gas-phase dissociative electron attachment e⁻ + HfEtCl3 → HfCl3⁻ + C2H5 | PBE0-D3(BJ)//ωB97X-D3(BJ) (remark: not checked against measurements) | 0 K thermochemical limit for the reaction 1.90 eV